First-principles data

crystal & symmetry & system & theory & remark & result \\
\hline
Be$_{4}$OsGe & F-43m, No. 216 & - & SCAN & - & V/N 9.5 Å³/atom \\
SrCaP4 & C2 & at 2 GPa & HSE12 & - & computed band-gap energy 0.00 eV \\
LaLu$_{2}$O$_{4}$ & Cmcm, No. 63 & - & r2SCAN & - & elastic-constant Debye temperature T$_{D}$ 403.1 K \\
C$_{20}$H$_{14}$N$_{2}$ & P-1, No. 2 & P = 1 GPa & HSE06+D3 & - & computed E$_{g}$^dir 2.951 eV; direction-averaged hole mass m$_{h}$ (harmonic mean) 2.704 m₀ \\
UPtSb & P6$_{3}$/mmc, No. 194 & - & PBEsol+SOC & - & net spin moment 0.63 μB per atom \\
YBiC3N6 & Cm & - & LAK & - & E$_{onset}$ (α = 10 μm⁻¹) 3.048 eV; 589 nm reflectivity 18.91 %; refractive index at a wavelength of 589 nm 2.539; optical constant k at λ = 589 nm 0.000; refractive index at a wavelength of 193 nm 1.990; optical constant k at λ = 193 nm 1.187 \\
CrPt2 & Immm & - & SevenNet-0 (machine-learned potential) & not the ground state; doubtful: it relaxed to a cell whose proportions differ from the given one's by over 8% & arithmetic mean of the Voigt and Reuss shear moduli 66.84 GPa; polycrystalline Young's modulus (Hill) 182.8 GPa; Poisson's ratio (Voigt–Reuss–Hill average) 0.367; polycrystalline longitudinal elastic wave velocity v$_{l}$ 4.327 km s⁻¹; transverse wave speed c$_{T}$ in a polycrystalline solid 1.980 km s⁻¹; elastic-constant Debye temperature T$_{D}$ 273.4 K \\
RbCdSbCl$_{6}$ & P312, No. 149 & -1.2% equibiaxial strain in (0001) & PBEsol & - & elastic strain energy 0.855 meV atom⁻¹; mean in-plane stress (negative in compression) -0.328 GPa \\
Hg4SSe2Te & P2/m & on the lattice of Pb4SSe2Te & r2SCAN & - & density of states N(E) averaged over approximately E$_{F}$ ± 0.2 eV 0.679 states/eV per atom \\
Ba$_{3}$ZrTi$_{2}$O$_{9}$ & Pmm2, No. 25 & P = 1.5 GPa & PET-OMat-S+D3(BJ) (machine-learned potential) & - & V/N 13.6 Å³/atom \\
HfSn$_{3}$S$_{7}$Se & R3m, No. 160 & -0.8% equibiaxial strain in (0001) & M06-2X & - & computed E$_{g}$^dir 4.077 eV \\
Nb3Te & Pm-3n & - & HSE06 & - & V/N 17.9 Å³/atom \\